First-principles data

Crystal, Space group, System, Method, Remark, Result, lab value
Cs3YNb2O8, No. 164, -, HSE06, -, calculated band gap 5.98 eV, -
ordered In0.25Ga0.25Al0.5Sb, No. 8, -, PBEsol, -, ΔH_f -0.10 eV/atom, -
B2Al4Sb5As, P3m1, -, r²SCAN, without LO-TO splitting, ω_max(Γ) 576 cm⁻¹, -
InAl2P2Sb, Imm2, -, PET-OMat-S+D3(BJ) (machine-learned potential), -, ΔH_f -0.28 eV/atom, -
WAl3, No. 123, -, WC, doubtful, average DOS within approximately ±0.2 eV of the Fermi level 0.493 states/eV per atom; mean Fermi speed 5.924 10⁵ m/s, -
Na2Li2PtO4, No. 12, -, PBEsol, -, electron effective mass m* 1.97 m_e, -
gallium oxide, No. 148, at 6 GPa, B1WC, -, calculated minimum direct energy gap 4.838 eV, "Ga2O3 (β, C2/m) at ambient pressure: smallest direct gap 4.9 eV (ARPES)"
MoMn3Ge2C2, No. 156, -, r2SCAN+rVV10, -, volume per atom 11.6 Å³ per atom, -
Li3Zn, No. 187, -, r²SCAN, -, volumetric mass density 2.076 g/cc; average nearest-neighbor distance 2.811 angstrom; length of lattice vector a 2.873 angstrom; c-axis lattice parameter 9.647 angstrom; average distance from the Li site to its 12 nearest neighbors 2.924 angstrom, -
In2SnS, I-42d, -1.5% biaxial strain in the (001) plane, PBEsol, without LO-TO splitting, ω_max(Γ) 231 cm⁻¹, -
YLa2Ga3, P4/mmm, -, LDA, -, volume per atom 23.9 Å³ per atom, -
SnSi2Ge3, No. 119, -, r2SCAN-L, -, calculated minimum direct energy gap 0.417 eV, -
ordered In0.2Al0.8Sb, No. 119, "-2.4% biaxial strain in the (001) plane, other dimensions held", r²SCAN, -, lowest zone-centre optic mode frequency (negative when imaginary) 39.71 cm⁻¹; average ε_∞ 10.57; static refractive index n(0) averaged over directions 3.251, -
ordered TaMo1.5W0.5, No. 65, -, r²SCAN, -, average DOS within approximately ±0.4 eV of the Fermi level 0.503 states/eV per atom; largest normal-mode wavenumber at the simulation cell's Brillouin-zone center 249.9 cm⁻¹; excess enthalpy over a mechanical mixture of Cmmm Ta5W and Cmmm Mo5W -151.6 meV atom⁻¹, -
Sc2ZrIn, No. 47, -, r²SCAN, -, ΔH_f -0.26 eV/atom, -
BiCuO2, P63/mmc, on the lattice of YCuO2, PBEsol, without LO-TO splitting, ω_max(Γ) 802 cm⁻¹, -
ditungsten boride, No. 140, -0.75% biaxial strain in the (110) plane, OFR2, -, average DOS within approximately ±0.2 eV of the Fermi level 0.560 states/eV per atom; E_strain 2.830 meV atom⁻¹; average in-plane stress (tensile positive) -4.870 GPa, -
TeSe2, Cmmm, -, HSE06+D3(BJ), doubtful: it includes the strain energy of another functional's geometry, energy per atom referenced to the C2 structure 141.7 meV atom⁻¹, -
CdZn3Hg2S5Se, No. 8, on the lattice of MgZn3Hg2S5Se, HSE06, without LO-TO splitting, ω_max(Γ) 324 cm⁻¹, -
AgTlS2, No. 115, -, HSE06, -, calculated band gap 0.42 eV, AgTlS2 (phase not stated): band gap 1.1 eV
ordered InP0.375As0.5Sb0.125, No. 6, -, AM05, -, ΔH_f -0.18 eV/atom, -
ordered Mg0.25Hg0.25Zn0.5S, No. 115, -, PET-OMAD-S+D3(BJ) (machine-learned potential), -, elastic stiffness constant C44 30.91 GPa; Poisson's ratio (Hill) 0.359; longitudinal sound speed in the polycrystalline material 4.571 km/s; v_t (polycrystal) 2.146 km/s; θ_D from the mean sound velocity 261.4 K, -
WIn2AsO8, Cmmm, -, PBEsol, without LO-TO splitting, ω_max(Γ) 816 cm⁻¹, -
SrCu2O2, I41/amd, -1.6% uniaxial strain along [110], PBEsol, -, static k value 14.5, -